At the DFT-HSE06 level, Y3PSb2 in Fmmm shows a computed band gap of 0.00 eV.

According to DFT-HSE06, Mg6Pt2Ag in P-3m1 has a computed band gap of 0.00 eV.